{"compound": "Si", "system": "Si_i, N↑ − N↓ equivalent to 0 μB at q = 0 and 1 μB at q = -1", "method": "HSE", "remark": "such values missed their lab check", "luminescence band width at 0 K for capture of a hole by the defect with charge -1 [eV]": 0.09}
{"compound": "ferroelectric orthorhombic HfO2", "system": "La_Hf, charge +2, spin 3/2, about C1 symmetry, nucleus: La with 8 O at 2.28 to 2.95 Å, part of the defect, 4.67 Å from the atom with the most spin", "method": "PBEsol on HSE06 geometries", "remark": "a lower, rearranged state exists; the ground state is unsure; the defect's images may have set the spin's place; the electron may be partly the host's own", "net unpaired spin inside the atomic Voronoi polyhedron [electrons]": 0.052}
{"compound": "amorphous SiO2 with 4.1 OH/nm²", "system": "gain peak (mostly the antisymmetric C-H stretch of CH3 bonded to C) in the infrared difference spectrum (after less before, reacting groups only, field normal to the surface, 20 cm-1 line width) of the step O-H* + (O)2Hf(NEtMe)2* → (O)3Hf(NEtMe)* + HNEtMe (earlier: Hf(NEtMe)4 binds at O-H and loses NEtMe as HNEtMe, then the grafted group loses NEtMe as HNEtMe to another O-H), cell area 1.5 nm²", "method": "r2SCAN+rVV10", "remark": "not checked against measurements; one small patch, and a learned potential made the glass; the product may have lower forms", "IR intensity gain per cell, expressed as a single line of equal peak height [km/mol]": 14}
{"compound": "amorphous Ga-Zn oxide (Ga:Zn = 1:5)", "system": "Zn atom (bonded to 3 O; to 4 O without the defect; 2.42 Å from the defect) at an O vacancy holding one H (charge +1; as H on metal; the missing O was bonded to 1 Ga and 2 Zn; nearest metals Ga at 1.8 Å, Zn at 1.9 Å, Zn at 2.4 Å, Zn at 3.3 Å and Zn at 3.6 Å)", "method": "r²SCAN", "remark": "not checked against measurements; a learned potential made the glass; without the cell's charged background, about 0.2 eV higher per unit of positive charge; with the core hole its sign may differ", "initial-state Zn 1s core-level shift (CLS) from the mean Zn binding energy in the defect-free film [eV]": 1.47, "Zn 1s binding energy shift in the initial-state approximation, relative to the same atom without the defect [eV]": 1.62}
{"compound": "P substituting for Co at the coincidence interface of Si-terminated CoSi2(111) with Ru(0001)", "system": "one solute atom per 0.86 nm², matched at 7:13 surface cells, rotated by 5.2°, Ru strained by 2% and 2%", "method": "r²SCAN", "remark": "not checked against measurements; an idealized interface, with no sites tried inside the Ru; the conductor would break within itself first", "surface segregation energy (bulk CoSi2 substitutional site → Ru fracture face, negative if segregation is favored) [eV]": -2.28}
{"compound": "MoSi2", "space_group": "I4/mmm, #139", "system": "Fe diffusion via vacancies, replacing molybdenum, with a molybdenum-site vacancy as its partner", "method": "RPBE on r2SCAN geometries", "remark": "not checked against measurements; may not be converged with the cell's size", "vacancy–solute binding energy, positive for attraction [eV]": 0.10}
{"compound": "tetragonal (P42/nmc) HfO2 with Y on 6.25% of the cation sites and W on 3.12% of the cation sites", "system": "stress-free, one quasi-random Hf29Y2WO64 cell", "method": "LDA", "remark": "the same calculation in r2SCAN+rVV10 missed its lab check; the tetragonal cell is distorted, and is tetragonal only on average; functionals disagree widely", "mean static k value at fixed strain": 29.2, "smallest principal component of the clamped static dielectric tensor": 27.2, "intermediate principal low-frequency dielectric constant at constant strain, ionic plus electronic": 28.5, "maximum principal static dielectric constant, strain-clamped": 31.9}
{"compound": "interstitial B in amorphous Ru80P20", "system": "relaxed from the largest voids, site-averaged", "method": "RPBE on r2SCAN geometries", "remark": "not checked against measurements; a learned potential made the glass; some hops end in hardly any well", "insertion energy at the transition state of the easiest hop, with respect to bulk B [eV]": 0.44}
{"compound": "amorphous indium gallium oxide with an atomic In:Ga ratio of 2:1", "system": "O atom (bonded to 3 In and 1 Ga at 1.99 to 2.25 Å), defect-free quenched configuration #4", "method": "HSE06 on r2SCAN geometries", "remark": "such values missed their lab check; a learned potential made the glass", "NQCC C_Q for ¹⁷O [MHz]": 2.68}
{"compound": "(0001) face of beta-Si3N4 carrying 6.0 NH2 sites and 6.0 NH sites per nm²", "system": "band of the C-C stretch of CH bonded to two C and Hf (the lower in wavenumber of 2 such; one mode per cell) at the reacting site after the step N-H* + HfCp(NMe2)3 → N-Hf(C5H5)(NMe2)2* + HNMe2, cell area 1.5 nm²", "method": "r2SCAN+rVV10", "remark": "not checked against measurements; the product may have lower forms", "out-of-plane IR intensity per cell [km/mol]": 0.5}
{"compound": "reactant complex of the gas-phase ligand exchange Rh(MeCp)(chd) + Al(CH3)3 → Rh(CH3)(chd) + Al(MeCp)(CH3)2", "system": "singlet; chd: 1,3-cyclohexadiene", "method": "ωB97X-D3(BJ)", "ΔS with respect to the free reactants at 298 K and 1 bar [J/(mol K)]": -186.9, "sum of Hirshfeld charges on the atoms of the first reactant [e]": 0.24}
{"compound": "gaseous Ga2(C5H4N)2(Me)4 (C5H4N has SMILES [c-]1ccccn1)", "system": "derived from the crystal (space group C2/c, 4 formula units per primitive cell), ordered approximation to a disordered crystal", "method": "rev-vdW-DF2", "dipole moment magnitude [D]": 3.12, "lowest harmonic vibrational wavenumber [cm^-1]": 26, "mean Ga–C bond distance [Å]": 2.003, "mean Ga–N bond distance [Å]": 2.072}
{"compound": "Ir", "space_group": "Fm-3m", "system": "Cd migration by the vacancy mechanism, on Ir's site, paired with a vacancy of Ir", "method": "PBEsol on r2SCAN geometries", "remark": "the same calculation in r2SCAN missed its lab check on differences between solutes", "diffusion activation energy at the equilibrium vacancy concentration [eV]": 4.30, "activation energy of diffusion at a fixed vacancy concentration [eV]": 2.46}
{"compound": "GaP", "system": "Ge_P, charge 0, spin 1/2, about C1 symmetry, nucleus: Ga with 3 P at 2.36 to 2.37 Å and 1 Ge at 2.38 Å, 2.38 Å from the atom with the most spin", "method": "PBEsol on HSE06 geometries", "remark": "sensitive to the k-mesh", "net unpaired spin inside the atomic Voronoi polyhedron [electrons]": 0.003}
{"compound": "Ru diffusion along the coincidence interface of Cu(111) with two sheets of graphene", "system": "12:13 coincidence cell, 16.1° rotation, graphene strained -1.5% and -1.5%", "method": "rev-vdW-DF2", "remark": "the same calculation in r2SCAN missed its lab check; an idealized interface", "Q along [-101] (formation + migration) [eV]": 1.87, "Q along [1-21] (formation + migration) [eV]": 1.87, "activation energy in the easiest direction minus the bulk value [eV]": -0.47, "activation energy in the easiest direction minus the bulk value, plus the segregation energy [eV]": -0.33}
{"compound": "TiN(111), with a full layer of NH in the places of the next N", "system": "surface N atom (bonded to 3 Ti, and to Si of the adsorbate; 0.2 Å above the adsorbate-free surface's top heavy atom) beside the adsorbed product of the step N-H* + SiCl4 → N-SiCl3* + HCl, coverage 1.08 per nm²", "method": "RPBE ΔSCF on r2SCAN+rVV10 geometries", "remark": "its lab check passed, but had no case like this; an idealized termination; the product may have lower forms", "BE(N 1s) relative to the Fermi edge with single-line experimental calibration [eV]": 396.82, "N 1s binding energy shift relative to the substrate peak [eV]": -0.39}